DFT results

compound & symmetry & system & functional & surface energy [J/m²] \\
\hline
(10-11) Hf$_{3}$SnN$_{2}$ surface & #194 & - & r²SCAN & 1.63 \\
(1 1 0) Sc$_{6}$In$_{2}$O surface & #225 & - & r²SCAN & 1.33 \\
La2Cu7Al3 & P2/m & (001) surface & r²SCAN & 1.27 \\
(0 0 1) AgIn$_{2}$AsSe$_{2}$ surface & #119 & - & r²SCAN+rVV10 & 0.32 \\